{"formula": "the reaction WHO2Cl* → WO2Cl* + H* on W(110)", "xc": "RPBE//rev-vdW-DF2", "remark": "this method puts whole depositions too far uphill", "reaction energy (each species adsorbed separately) [eV]": -0.57}
{"formula": "Al-doped SiGe (F-43m, 7.3×10²⁰ cm⁻³, 3.12% of Ge sites substituted)", "case": "ordered alloy supercell, periodic charge-neutral doping, pristine r2SCAN lattice constants, SOC not included", "xc": "HSE06 on r2SCAN geometries", "remark": "this method missed its lab check", "calculated change in the band gap on doping (between the host-like band edges) [eV]": -0.071}
{"formula": "hexagonal BN", "case": "interstitial Si, each chemical potential set to the energy per atom of the pure element", "xc": "DFT-HSE06", "remark": "a lower state may be missing; not checked against measurements", "formation energy with Fermi level in mid gap [eV]": 6.89, "most stable charge with Fermi level in mid gap [e]": 0.00, "formation energy with Fermi level at valence band top (charge +2) [eV]": 1.81, "formation energy with Fermi level at valence band top (charge +1) [eV]": 4.22, "formation energy with Fermi level at valence band top (charge 0) [eV]": 6.89, "formation energy with Fermi level at valence band top (charge -1) [eV]": 10.86}
{"formula": "HF adsorbed on Al-terminated RuAl(100)", "xc": "detailed balance with unit sticking on r2SCAN+rVV10//rev-vdW-DF2", "remark": "the same calculation in rev-vdW-DF2 missed its lab check on binding energies; some starts fell apart, so it may be short-lived", "log10 of the desorption rate constant in s⁻¹ (200 °C)": 10.7, "log10 of the desorption rate constant in s⁻¹ (300 °C)": 11.2, "log10 of the desorption rate constant in s⁻¹ (400 °C)": 11.6}
{"formula": "Ru(0001), with a quarter layer of O in hcp hollows (2×2)", "case": "N atom (bonded to 2 C and Sn, and to Ru of the surface; one of 2 alike) of intact adsorbed Sn(NMe2)4, coverage 0.99 per nm²", "xc": "RPBE ΔSCF on r2SCAN+rVV10 geometries", "remark": "not checked against measurements; at best metastable, as a reacted form is lower; a bond of the surface opens", "core-level N 1s binding-energy shift (relative to N bonded to 2 C and Sn in gaseous Sn(NMe2)4, after adding the adsorbate-free surface's work function) [eV]": -0.89}
{"formula": "α-cristobalite SiO2(101) with 4.9 single Si-OH groups per nm²", "case": "etch step (*CH2)2(*O)SiF + HCl(g) → (*CH2)(*O)SiClF + *CH3 (HCl breaking the Si-C back bond; CH2 in place of two of the site's O neighbours), cell area 1.63 nm²", "xc": "transition-state theory on r2SCAN+rVV10", "remark": "this method missed its lab check on barriers", "log10 of the rate of crossing the barrier in s⁻¹ (from the gas at 1 Torr, per free site, 25 °C)": -24.4, "log10 of the rate of crossing the barrier in s⁻¹ (from the gas at 1 Torr, per free site, 250 °C)": -13.0, "log10 of the rate of crossing the barrier in s⁻¹ (from the gas at 1 Torr, per free site, 600 °C)": -6.9, "log10 of the rate constant of crossing the barrier in s⁻¹ (from the adsorbed state, 25 °C)": -22.6, "log10 of the rate constant of crossing the barrier in s⁻¹ (from the adsorbed state, 250 °C)": -7.8, "log10 of the rate constant of crossing the barrier in s⁻¹ (from the adsorbed state, 600 °C)": 0.0}
{"formula": "non-crystalline In–Ga–Zn oxide with [In]:[Ga]:[Zn] = 1:2:1", "case": "In atom (bonded to 6 O; 4.00 Å from the defect) at an O vacancy holding one H (charge -1; as H on metal; the missing O was bonded to 1 In and 2 Ga; nearest metals In at 1.6 Å, Ga at 1.7 Å, Ga at 2.0 Å, Zn at 3.4 Å and In at 3.8 Å)", "xc": "HSE06 on r2SCAN geometries", "remark": "such values missed their lab check, which had only other elements; a learned potential made the glass; metals trap two of the electrons, and in HSE06 such forms are almost never as stable as charge +1; the sign means little, as η is near 1", "quadrupole coupling C_Q of ¹¹⁵In [MHz]": 107}
{"formula": "non-crystalline In–Ga–Zn oxide with [In]:[Ga]:[Zn] = 5:1:6", "case": "In atom (bonded to 5 O; 3.74 Å from the defect) at an O vacancy (charge +2; the missing O was bonded to 1 In and 3 Zn; nearest metals Zn at 2.0 Å, In at 2.3 Å, Zn at 2.4 Å, Zn at 2.5 Å and In at 3.6 Å)", "xc": "DFT-r2SCAN", "remark": "such values missed their lab check, which had only other elements; a learned potential made the glass", "quadrupole coupling C_Q of ¹¹⁵In [MHz]": 103, "field-gradient asymmetry η": 0.66}
{"formula": "O vacancy holding two H in amorphous In-Zn oxide (In:Zn = 1:2)", "xc": "DD-PBE0", "remark": "a learned potential made the glass; not checked against measurements", "standard deviation over sites of the transition level (+2/0) [eV]": 0.17, "standard deviation over sites of the transition level (+2/0, after any downhill hop at each charge) [eV]": 0.18}
{"formula": "V_O + 2 H near the amorphous SiO2/amorphous InGaZnO4 interface, model 2", "case": "1.2 Å deep in a-InGaZnO4, measured from interface 1", "xc": "DFT-r2SCAN", "remark": "one site in one model; the defect moves or rebonds away from this site; a nearby site is lower; a lower structure may be missing; the passivant doesn't stay bonded at the defect; an unsure charge correction; not checked against measurements", "passivation reaction energy (negative if exothermic) exchanging atoms with H2 molecules (Fermi level at mid-gap of amorphous InGaZnO4) [eV]": -3.63}
{"formula": "gaseous GaMe2(NHtBu)", "case": "name: (tert-butylamido)dimethylgallium", "xc": "ωB97M-V//ωB97X-D3(BJ)", "vertical ionization energy [eV]": 8.26}
{"formula": "non-crystalline In–Ga–Zn oxide with [In]:[Ga]:[Zn] = 4:2:3", "case": "Zn atom (bonded to 4 O; 3.92 Å from the defect) at an O vacancy holding two H (charge +2; as one H on metal and a hydroxyl; the missing O was bonded to 4 In; nearest metals In at 2.1 Å, In at 2.3 Å, In at 2.6 Å, In at 2.6 Å and In at 3.3 Å)", "xc": "DFT-r2SCAN", "remark": "not checked against measurements; a learned potential made the glass; without the cell's charged background, about 0.2 eV higher per unit of positive charge; with the core hole its sign may differ", "initial-state Zn 1s binding-energy shift (relative to its element's mean in the defect-free film) [eV]": -0.26, "initial-state Zn 1s binding-energy shift (relative to the same atom without the defect) [eV]": -0.05}
{"formula": "MgO", "case": "interstitial F, q = -1, no scattering by free electrons or holes", "xc": "r2SCAN + T-matrix and Boltzmann transport", "remark": "this method missed its lab check on dopants that give free carriers; the defect's scattering is probably a little low; may not be converged in the phonon mesh", "threshold defect concentration (lowering the lattice thermal conductivity at 300 K by 10%) [cm⁻³]": 1.4e+19, "threshold defect concentration (lowering the lattice thermal conductivity at 300 K by 50%) [cm⁻³]": 2.4e+20}
{"formula": "clean, flat bcc Mo(111) surface", "case": "(1×1) surface cell", "xc": "r2SCAN + Boltzmann transport", "remark": "this method missed its lab check", "diffuseness 1 - p of electron scattering (share of drift momentum lost, 0 if specular)": 0.938, "added resistivity times thickness per surface of a thick film [μΩ cm nm]": 10.83, "diffuseness 1 - p of electron scattering (share of drift momentum lost, 0 if specular) (before relaxation)": 0.901, "added resistivity times thickness per surface of a thick film (if it were fully diffuse) [μΩ cm nm]": 11.55}
{"formula": "gas-phase dissociative electron attachment e⁻ + OsCp → Os⁻ + Cp", "xc": "CCSD(T)//ωB97X-D3(BJ)", "remark": "not checked against measurements; some of this molecule's thresholds have a large triples correction; a structure keeps a stray imaginary mode", "thermochemical threshold energy at 0 K [eV]": 2.49}
{"formula": "H2S on O-precovered Ir(111) (quarter monolayer, fcc hollows, 2×2 periodicity)", "case": "associative (non-dissociative) adsorption at 0.98 nm⁻²", "xc": "r2SCAN+rVV10", "remark": "not checked against measurements", "adsorption energy (negative if bound) [eV]": -1.51}